Calculated properties

compound; space group; system; functional; remark; initial-state Ti 2p binding-energy shift from the perfect crystal (one atom 2.9 Å from the defect's centre) [eV]; initial-state Ti 2p binding-energy shift from the perfect crystal (one atom 3.1 Å from the defect's centre) [eV]; initial-state Ti 2p binding-energy shift from the perfect crystal (one atom 3.4 Å from the defect's centre, the lower in value of 2 sorts there) [eV]; initial-state Ti 2p binding-energy shift from the perfect crystal (one atom 3.4 Å from the defect's centre, the higher in value of 2 sorts there) [eV]; initial-state Ti 2p binding-energy shift from the perfect crystal (mean over 2 atoms 3.5 Å from the defect's centre) [eV]; initial-state Ti 2p binding-energy shift from the perfect crystal (one atom 3.6 Å from the defect's centre) [eV]
rutile TiO2; P42/mnm; Zn on Ti's site, charge 0; r²SCAN; such values missed their lab check, which had only other elements; -0.17; -0.15; -0.13; 0.03; -0.11; -0.20